Calculated properties

* surface reaction Al(N(CH3)2)F2(ads) → Al(N(CH3)2)F(ads) + F(ads) on aluminum-terminated NiAl(100): harmonic transition-state theory on rev-vdW-DF2 (remark: this method missed its lab check on barriers) log10(kf/s⁻¹) at 200 °C 8.1, log10(kf/s⁻¹) at 300 °C 9.0, log10(kf/s⁻¹) at 400 °C 9.6, log10 of the reverse reaction rate per site in s⁻¹ at unit coverages and 300 °C 8.7, log₁₀ of the surface reaction probability per collision from the gas phase at 300 °C 0.0
* rutile GeO2, W_Ge defect, charge +2, no free-carrier scattering, 1e20 defects/cm³, averaged over directions: r²SCAN + T-matrix and Boltzmann transport (remark: this method missed its lab check on dopants that give free carriers; the defect's scattering is probably a little low) lattice thermal conductivity at room temperature with defect scattering from force-constant changes only 42.3 W/mK